Calculated properties

Compound, Space group, System, Method, Average volume per atom [Å³/atom]
γ-Ge3N4, -, "ε_[110] = -1%, uniaxial", PET-OMAD-S (machine-learned potential), 9.9
CdPbSTe, Pmm2, -, PBEsol, 26.6
Ge2SeTe, P4/mmm, -, LAK, 26.3
GeSi5N8, Pm, -3% biaxial strain in the (001) plane, PET-OMAD-S+D3(BJ) (machine-learned potential), 10.2
Co6YCeB4, P6/mmm, biaxially strained by +1.5% in the (0001) plane, PET-OMat-S (machine-learned potential), 11.1
In3Cu5O4, Pm, -, PBEsol, 15.2
AlAgSSe, R3m, biaxially strained by +3% in the (0001) plane, PBEsol, 23.7
GeBiSbS4, R3m, biaxially strained by +1% in the (0001) plane, LDA, 22.3